Li₄Ca₃Si₂N₆ [C2/m, monoclinic]
functional: HSE06 hybrid DFT
calculated energy gap: 3.54 eV

CuReO₄(010) slab [Cmcm, orthorhombic]
functional: r2SCAN+U+rVV10
E_vac − E_VBM: 6.18 eV

CeNiRhAs₂ [P4/nmm, tetragonal]
functional: r2SCAN meta-GGA
E_form: -0.98 eV/atom

Bi₃SbS₆ [Pmc2₁, orthorhombic]
functional: r2SCAN+rVV10
density ρ: 6.26 g/cm³
decomposition energy (negative if stable): 3 meV atom⁻¹
E_coh: 3.31 eV/atom

Ba₂CaBeO₄ [P2₁/c, monoclinic]
functional: HSE06 hybrid DFT
calculated lowest direct bandgap: 4.56 eV

IrSiP(100) slab [Pmn2₁, orthorhombic]
functional: r2SCAN meta-GGA
work function: 4.89 eV

Cd₃BeS₈ [R3, rhombohedral]
functional: G0W0 from r2SCAN (with r2SCAN's spin-orbit coupling added)
calculated smallest direct gap from G0W0 with spin-orbit coupling: 3.07 eV
calculated offset of the smallest direct gap above the band gap in G0W0 with SOC: 0.34 eV

Hf₂ZrGe₃ [Pnma, orthorhombic]
functional: r2SCAN meta-GGA
average energy of a set of vacancies: 1.72 eV